DFT results

InAuSc [#189] by PET-OMat-S (machine-learned potential) => formation energy -0.65 eV per atom
LaKSiSe₄ [#4], Ga_Si, 1-in-4 replacement by PET-OMat-S (machine-learned potential) => substitution energy 0.58 eV